Simulation summary

Within PBE+D3, rhombohedral ordered InP0.8As0.2 [R3m] (+3% biaxial strain in the (0001) plane, other dimensions held) (remark: doubtful: the gap is so narrow that the bands may be crossed or inverted) is found to have a calculated band gap of 0.04 eV. Within r2SCAN0, rhombohedral ScAlO3 (scandium aluminate) [R32] (+2% uniaxial strain along [0001]) is found to have a calculated band gap of 7.62 eV. Within PBE+D3(BJ)-ATM, ilmenite-type sodium niobate is found to have a calculated band gap of 4.11 eV. As measured, NaNbO3 (Pbcm) has a band gap of 3.4 eV (photoconductivity). Within LDA, orthorhombic CGeSiSn [Pmm2] (at 4 GPa) is found to have a calculated band gap of 0.00 eV. Within HSE06@PBE, hexagonal ordered AlIn0.5Ga0.5O3 [P-6m2] (at 6 GPa) is found to have a calculated band gap of 3.75 eV. spinel CdS4Y2 (+3% biaxial strain in the (001) plane) was studied in r²SCAN, where its calculated band gap equals 1.54 eV. monoclinic ordered Ta0.5Nb0.5Si0.75Ge0.25 [Pm] (-0.75% biaxial strain in the (001) plane) was studied in TPSS, where its calculated band gap equals 0.00 eV. wurtzite indium nitride [P63mc] was studied in HSE06, where its calculated band gap equals 0.57 eV. In the lab, it shows a band gap of 0.69 eV (wurtzite, 298 K). Within GW (G0W0@PBE), Sc2GaAlO6 [P-6m2] (at 16 GPa) is found to have a calculated band gap of 5.92 eV. Within PBE0@PBE, Bi5Sb3Te12 [Pm] is found to have a calculated band gap of 1.58 eV. K4BePAs [R3m] (+3.38% shear strain between [1-100] and [0001]) was studied in HSE06@PBE, where its calculated band gap equals 1.59 eV. Within PBE+D3(BJ), monoclinic HfNbSe4 [P2/m] is found to have a calculated band gap of 0.00 eV. cubic CGe3Si4 [P-43m] (-3% biaxial strain in the (001) plane) was studied in r2SCAN+rVV10, where its calculated band gap equals 0.00 eV. A nanosheet of WS2 (tungsten disulfide) (+1.5% uniaxial strain along a shortest lattice vector) was studied in LDA, where its calculated band gap equals 0.00 eV. Within PBE+D3(BJ), VAsBr [P3m1] is found to have a calculated band gap of 0.00 eV. orthorhombic ordered In0.25Ga0.75P0.25As0.75 [Pmm2] (+3% uniaxial strain along [010], other dimensions held) was studied in HSE03, where its calculated band gap equals 0.55 eV.